Calculated properties

| crystal | theory | remark | result |
|---|---|---|---|
| gas-phase reaction PMe2(OMe) → PMe2 + OMe | r2SCAN-D4//PBE0-D3(BJ) | not checked against measurements | bond dissociation enthalpy at 298 K 320.7 kJ/mol |
| the gas-phase reaction ScCl3(NHMe2) → ScCl3 + HNMe2 | CCSD(T)//PBE0-D3(BJ) | not checked against measurements | bond dissociation enthalpy at 298 K 187.5 kJ/mol |
| gas-phase reaction SnMe3(SMe) → SnMe3 + SMe | r2SCAN-D4//PBE0-D3(BJ) | not checked against measurements | bond dissociation enthalpy at 298 K 284.5 kJ/mol |
| gas-phase reaction SiMe3(OH) → SiMe3 + OH | ωB97M(2)//PBE0-D3(BJ) | not checked against measurements | bond dissociation enthalpy at 298 K 549.1 kJ/mol |
| the gas-phase reaction GeH3Et → GeH3 + Et | ωB97M-V//PBE0-D3(BJ) | - | bond dissociation enthalpy at 298 K 308.0 kJ/mol; Gibbs energy of reaction at 298 K and 1 bar 256 kJ/mol; Gibbs energy of reaction at 500 K and 1 bar 221 kJ/mol; Gibbs energy of reaction at 700 K and 1 bar 186 kJ/mol |
| gas-phase reaction InCl3(NH2Me) → InCl3 + MeNH2 | CCSD(T)//PBE0-D3(BJ) | - | bond dissociation enthalpy at 298 K 137.2 kJ/mol |
| gas-phase reaction Sn(OH)3 → Sn(OH)2 + OH | CCSD(T)//PBE0-D3(BJ) | not checked against measurements | bond dissociation enthalpy at 298 K 165.7 kJ/mol |
| gas-phase reaction VCl3(NHMe) → VCl3 + NHMe | r2SCAN-D4//PBE0-D3(BJ) | not checked against measurements | bond dissociation enthalpy at 298 K 295.3 kJ/mol |
| gas-phase reaction TiCl(OiPr)3 → Ti(OiPr)3 + Cl | r2SCAN-D4//PBE0-D3(BJ) | - | bond dissociation enthalpy at 298 K 451.5 kJ/mol |
| gas-phase reaction TiF4(CO) → TiF4 + CO | ωB97M(2)//PBE0-D3(BJ) | not checked against measurements | bond dissociation enthalpy at 298 K 12.3 kJ/mol |
| gas-phase reaction SiCl3Br → SiCl2Br + Cl | PBE0-D3(BJ) | - | bond dissociation enthalpy at 298 K 437.6 kJ/mol; reaction entropy at 298 K and 1 bar 151 J/(mol K) |
| the gas-phase reaction ScCp2(NH2) → ScCp2 + NH2 | CCSD(T)//PBE0-D3(BJ) | not checked against measurements | bond dissociation enthalpy at 298 K 403.0 kJ/mol |
| gas-phase reaction TiCl2(NMe2)2 → TiCl(NMe2)2 + Cl | PBE0-D3(BJ) | - | bond dissociation enthalpy at 298 K 434.5 kJ/mol; reaction entropy at 298 K and 1 bar 139 J/(mol K) |
| the gas-phase reaction Pd(MeCp)(allyl) → Pd(allyl) + MeCp | ωB97M(2)//PBE0-D3(BJ) | not checked against measurements | bond dissociation enthalpy at 298 K 340.7 kJ/mol |
| gas-phase reaction ZnClI → ZnI + Cl | r2SCAN-D4//PBE0-D3(BJ) | - | bond dissociation enthalpy at 298 K 419.4 kJ/mol |
| gas-phase reaction SnF4(NMe3) → SnF4 + NMe3 | PBE0-D3(BJ) | not checked against measurements | bond dissociation enthalpy at 298 K 133.9 kJ/mol; reaction entropy at 298 K and 1 bar 170 J/(mol K) |